Within r2SCAN+rVV10, atomic N adsorbed on fluorinated α-Al2O3(0001), with 5.1 terminal F and 5.1 bridging F per nm² (coverage 0.73 per nm²) (remark: a bond of the surface opens) is found to have a min. d(N–Al), adsorbate N to surface Al of 1.89 Å and a min. d(N–O), adsorbate N to surface O of 1.45 Å.